First-principles data

chalcopyrite CuBS2(101)/rhombohedral Al2O3(01-12) interface by r2SCAN+rVV10 with HSE06 band edges → barrier height for holes going from CuBS2 to Al2O3 3.63 eV, barrier height for electrons going from Al2O3 to CuBS2 -1.83 eV
hexagonal BeO(10-10)/orthorhombic AlInN2(110) [wurtzite (10-10)] interface by r2SCAN+rVV10 with HSE06 band edges → barrier height for holes going from BeO to AlInN2 -2.72 eV, barrier height for electrons going from AlInN2 to BeO 4.36 eV
rhombohedral RbNdO2(10-14)/tetragonal InGaP2(100) [zincblende (110)] interface, fit 2 by r2SCAN+rVV10 with HSE06 band edges (remark: 4f levels left out) → barrier height for holes going from RbNdO2 to InGaP2 -2.24 eV, barrier height for electrons going from InGaP2 to RbNdO2 0.772 eV
cubic BaSnO3(100)/tetragonal GeO2(100) interface by r2SCAN+rVV10 with HSE06 band edges → barrier height for holes going from BaSnO3 to GeO2 0.406 eV, barrier height for electrons going from GeO2 to BaSnO3 -0.759 eV
orthorhombic Sn2S3(001)/tetragonal ZrO2(001) interface by r2SCAN+rVV10 with HSE06 band edges → barrier height for holes going from Sn2S3 to ZrO2 3.17 eV, barrier height for electrons going from ZrO2 to Sn2S3 -1.30 eV
tetragonal Pb2ZrTiO6(100) [perovskite (110)]/orthorhombic LaInO3(100) interface by r2SCAN+rVV10 with HSE06 band edges → barrier height for holes going from Pb2ZrTiO6 to LaInO3 0.575 eV
orthorhombic BaH2(011)/tetragonal MgF2(110) interface by r2SCAN+rVV10 with HSE06 band edges → barrier height for holes going from BaH2 to MgF2 4.53 eV, barrier height for electrons going from MgF2 to BaH2 -1.21 eV
Ibam SiS2(110) on P21/c NdPO4(011) by r2SCAN+rVV10 with HSE06 band edges (remark: 4f levels left out) → barrier height for holes going from SiS2 to NdPO4 1.26 eV, barrier height for electrons going from NdPO4 to SiS2 -2.38 eV
tetragonal SrHCl(001)/tetragonal GeO2(100) interface by r2SCAN+rVV10 with HSE06 band edges → barrier height for holes going from SrHCl to GeO2 2.71 eV, barrier height for electrons going from GeO2 to SrHCl 4.00 eV
tetragonal K2PtCl4(100)/hexagonal CdS(10-10) interface by r2SCAN+rVV10 with HSE06 band edges → barrier height for holes going from K2PtCl4 to CdS 0.310 eV, barrier height for electrons going from CdS to K2PtCl4 1.19 eV
P42/nmc ZrO2(001) on P63mc CdSe(11-20) by r2SCAN+rVV10 with HSE06 band edges → barrier height for holes going from ZrO2 to CdSe -2.53 eV, barrier height for electrons going from CdSe to ZrO2 1.71 eV
orthorhombic Sb2Se3(101)/cubic Cu3NbS4(110) interface by r2SCAN+rVV10 with HSE06 band edges → barrier height for holes going from Sb2Se3 to Cu3NbS4 -0.231 eV, barrier height for electrons going from Cu3NbS4 to Sb2Se3 -1.47 eV
tetragonal InGaSb2(100) [zincblende (110)]/tetragonal Ba2PbO4(001) interface by r2SCAN+rVV10 with HSE06 band edges → barrier height for holes going from InGaSb2 to Ba2PbO4 2.27 eV, barrier height for electrons going from Ba2PbO4 to InGaSb2 -0.0241 eV
cubic BaF2(111)/orthorhombic Ag2O3(110) interface by r2SCAN+rVV10 with HSE06 band edges → barrier height for holes going from BaF2 to Ag2O3 -1.84 eV, barrier height for electrons going from Ag2O3 to BaF2 5.30 eV
Pnma YF3(010) on Fmmm Rb2P3(111) by r2SCAN+rVV10 with HSE06 band edges → barrier height for holes going from YF3 to Rb2P3 -7.30 eV, barrier height for electrons going from Rb2P3 to YF3 1.66 eV
Fm-3m PbS(100) on Ia-3 Sc2O3(100) by r2SCAN+rVV10 with HSE06 band edges → barrier height for holes going from PbS to Sc2O3 2.89 eV, barrier height for electrons going from Sc2O3 to PbS -2.35 eV
P42/mnm MgSb2O6(001) on P213 RuSi(100), fit 2 by r2SCAN+rVV10 with HSE06 band edges → barrier height for holes going from MgSb2O6 to RuSi -3.13 eV, barrier height for electrons going from RuSi to MgSb2O6 -0.551 eV
P-31m InSiTe3(0001) on R-3m RbLuS2(0001) by r2SCAN+rVV10 with HSE06 band edges → barrier height for holes going from InSiTe3 to RbLuS2 -0.560 eV, barrier height for electrons going from RbLuS2 to InSiTe3 -2.92 eV
rhombohedral Bi2Te3(0001)/rhombohedral NaYS2(0001) interface by r2SCAN+rVV10 with HSE06 band edges → barrier height for holes going from Bi2Te3 to NaYS2 -0.281 eV, barrier height for electrons going from NaYS2 to Bi2Te3 -3.20 eV
cubic GaSb(110)/CsCl-type TlCl(110) interface by r2SCAN+rVV10 with HSE06 band edges → barrier height for holes going from GaSb to TlCl 1.71 eV, barrier height for electrons going from TlCl to GaSb 0.0616 eV
orthorhombic Sr2Ge(001)/PuBr3-type DyCl3(010) interface by r2SCAN+rVV10 with HSE06 band edges (remark: 4f levels left out) → barrier height for holes going from Sr2Ge to DyCl3 4.30 eV, barrier height for electrons going from DyCl3 to Sr2Ge 0.302 eV
cubic Ca3SnO(100)/rock-salt LuN(100) interface by r2SCAN+rVV10 with HSE06 band edges → barrier height for holes going from Ca3SnO to LuN 1.92 eV, barrier height for electrons going from LuN to Ca3SnO 1.10 eV
orthorhombic LaGaO3(110)/orthorhombic PbO(100) interface by r2SCAN+rVV10 with HSE06 band edges → barrier height for holes going from LaGaO3 to PbO -1.45 eV, barrier height for electrons going from PbO to LaGaO3 1.15 eV
monoclinic As2Te3(001)/tetragonal LaOF(101) interface by r2SCAN+rVV10 with HSE06 band edges → barrier height for holes going from As2Te3 to LaOF 2.15 eV, barrier height for electrons going from LaOF to As2Te3 -3.58 eV